Computed values

Crystal; Symmetry; Case; Method; Result
C₂I₂SrZr; Cm; +0.8% biaxial strain in the (001) plane; PBE+D3(BJ); "maximum first-shell Zr–neighbour separation r_max 2.648 angstrom; lattice strain Δd/d0 of the (001) planes -0.446 %"
Pt2Cu3Al5; P4/mmm; +0.75% biaxial strain in the (001) plane; r²SCAN; "strain-induced change in total energy 1.008 meV atom⁻¹; average in-plane stress (tensile positive) 1.408 GPa"